Computed values

1. BaSiSe3 [C2/m], (001) surface, 10.7 Å film: DFT (r2SCAN) E_vac − E_CBM 2.46 eV
2. ordered CdS0.75Te0.25 [Cm]: HSE06@PBE calculated band gap E_g 1.15 eV
3. Zr3Pd3PtAs4 [Cm]: hybrid DFT (HSE06) mean atomic volume 20.2 Å³/atom
4. CrAg8 [I4/mmm], (001) slab, film thickness 8.1 Å: DFT (r2SCAN) maximum local spin moment 4.321 μ_B
5. RuRhAl2 [Fm-3m], Ni substituting for Rh, 1 in 8: DFT (PBEsol) (remark: doubtful) substitution energy 0.67 eV
6. In4Al3P4As3 [Cm], sulfur substituting for arsenic (site 2 of 3), 1 out of 9: hybrid DFT (HSE06) calculated largest energy gap near the Fermi level 1.488 eV, calculated energy separation between the highest filled and lowest empty states 0.000 eV
7. monoclinic InVO4 [C2/m], Te substituting for In (site 1 of 2), 12.5% Te: DFT (PBEsol) net magnetic moment of the simulation cell (spin only) 1 μ_B, maximum local spin moment 0.129 μ_B
8. TaPtSSe3 [P3m1], neutral selenium vacancy (site 3 of 3), calculated in a cell of 24 atoms: AM05 near-Fermi-level density of states (DOS, window half-width ≈ 0.4 eV) 0.414 states/eV per atom